When an orthorhombic Al4SnO7(100) slab (space group Pmn21) (terminated by a half-occupied layer of SnO over AlO, from the bulk band edges) is calculated with HSE06, the VBM depth below vacuum is 6.75 eV.
When a nearest-neighbor N_O–Cu_i pair in α-aluminium oxide (space group R-3c) is calculated with HSE06 (remark: the host may rearrange around N_O–Cu_i(-2)), the metastable E(−1/−2) - E_VBM is 7.12 eV and the metastable E_CBM - E(−1/−2) is 0.98 eV.
When V_Zn in trigonal MgZn2N2 (space group P-3m1) (in equilibrium with the phases into which the crystal would decompose) is calculated with r2SCAN with HSE06 band edges, the E_form (EF at midgap) is 1.42 eV.
When S on O's site next to Sc on Hf's site in monoclinic HfO2 (space group P21/c) is calculated with HSE06 (remark: a level of S_O–Sc_Hf may be missing), the metastable E(+1/0) - E_VBM is 2.89 eV, the metastable E_CBM - E(+1/0) is 2.79 eV, the metastable E(0/−1) - E_VBM is 1.82 eV and the metastable E_CBM - E(0/−1) is 3.87 eV.
We ran r2SCAN on a neutral Rb vacancy in Rb3MgH5 (space group I4/mcm) (site 8h at 0.18 0.68 0, Rb-rich) and found that its energy of formation with atoms fixed at their unrelaxed positions is 3.32 eV.
We ran HSE06 on a random alloy of Mg2Ge0.886Si0.114 (space group Fm-3m) and found that its computed band-gap energy is 0.52 eV.
We ran HSE06 on the (110) surface of AgInCr4Se8 (space group F-43m) (ending in Cr over 2 Se, from the bulk band edges) and found that its electron affinity (EA) is 4.88 eV.
We ran r2SCAN on a nearest-neighbor Si_Sb–H_i pair in GaSb (gallium(III) antimonide) and found that its Eb (Si_Sb^-1 + H_i^+1 → (Si_Sb-H_i)^0, > 0 is attractive) is 0.83 eV.